According to r2SCAN, triclinic Lu4Hf3O12 (P-1) has a dE_g/dP of 6.2 meV/GPa, a calculated derivative of the band gap with respect to ln V of -1.13 eV and a bulk modulus −V(∂P/∂V) of 184 GPa.